First-principles data

Cr1 O4 Ti1 (space group P2/c, monoclinic) by r2SCAN+U → bulk modulus 240 GPa